Zn$_4$Ni$_5$Cr [P4/mmm], (110) slab, thickness t = 7.3 Å
functional: r2SCAN+rVV10
work function Φ: 4.7 eV

ScAsO3 [R3m]
functional: HSE12s
computed bandgap: 5.8 eV